Computed values

We ran rev-vdW-DF2 on the reaction ZrHCpCl2* → ZrCpCl2* + H* on Al-terminated D023-ZrAl3(110) and found that its Zr-H bond length in the transition state (breaking bond) is 2.73 Å, its magnitude of the imaginary frequency at the transition state in the rigid-slab approximation is 358 cm⁻¹, its transition-state net Bader charge of the adsorbate is -1.28 e and its zero-point energy correction to the forward activation energy is -0.08 eV.